Calculated properties

Q: What does r2SCAN+rVV10 give for bis(ethylcyclopentadienyl)ruthenium adsorbed on a full inhibitor layer of HCOOH (bound by HCOOH → CHO2* + ½ H2; 5.6 per nm²), less one molecule per cell, on pristine (100) surface of TiN (1.78 nm² cell)?
A: The shortest distance from the molecule's H to the surface's Ti is 2.59 angstrom, the Δz of the precursor's Ru from the undisturbed layer's top heavy atom, positive above it is 2.5 angstrom and the sum of the Bader net atomic charges over the adsorbed molecule is 0.05 e.